La2Pd3CuAl4 in P-4m2, Ni substituting for Pd (4-fold site), 1 in 12; HSE06 hybrid DFT; density of states within about 0.4 eV of the Fermi level 0.590 states/eV per atom
AlCu₂Ti in Fm-3m; DFT-LDA; density of states within about 0.4 eV of the Fermi level 0.464 states/eV per atom
Fe₈GaSc₃ in Cm, Fe-site Co (CoFe) (site 1 of 4), substituted fraction x = 1/24; DFT (PBEsol) (remark: doubtful: it relaxed to a cell whose proportions differ from the given one's by over 8%); density of states within about 0.4 eV of the Fermi level 0.846 states/eV per atom; spin polarisation near the Fermi level -6.08 %; net spin moment of the cell 33.47 μB; largest spin moment on one atom 1.731 μB
AgAl₆Sr in P4/mmm, neutral missing Al atom (VAl) (5-fold site), simulation box of 32 atoms; vdW-DF2; density of states within about 0.4 eV of the Fermi level 0.288 states/eV per atom
HfWSi2C4 in Cm; OFR2; density of states within about 0.4 eV of the Fermi level 0.350 states/eV per atom
2H-Ag, Li at a substitutional site (LiAg), substituted fraction x = 1/36; AM05; density of states within about 0.4 eV of the Fermi level 0.287 states/eV per atom
Ba₃NiO₉Sb₂ in P-3m1, Sb-site Hf (HfSb), substituted fraction x = 1/4; DFT (PBEsol) (remark: doubtful: the moment doesn't fit the electron count, so bands are partly filled on this k-mesh); density of states within about 0.4 eV of the Fermi level 0.250 states/eV per atom; spin polarisation near the Fermi level -19.35 %; net spin moment of the cell 3.276 μB; largest spin moment on one atom 1.603 μB
L12 Ni₃Pt in Pm-3m, Pt-site W (WPt), substituted fraction x = 1/8; SCAN+rVV10; density of states within about 0.4 eV of the Fermi level 0.952 states/eV per atom; spin polarisation near the Fermi level -51.20 %; net spin moment of the cell 20.06 μB; largest spin moment on one atom 0.922 μB
Ru5Ni2Al7 in P4/mmm; r2SCAN meta-GGA; density of states within about 0.4 eV of the Fermi level 0.537 states/eV per atom
PtSi₂Zr₂ in Immm; r2SCAN+SOC; density of states within about 0.4 eV of the Fermi level 0.508 states/eV per atom
MgAu5Bi in P4/mmm, neutral Au interstitial, 28-atom cell; DFT (PBEsol); density of states within about 0.4 eV of the Fermi level 0.331 states/eV per atom
C₅HfY₄ in I4/m; HSE06 hybrid DFT; density of states within about 0.4 eV of the Fermi level 0.518 states/eV per atom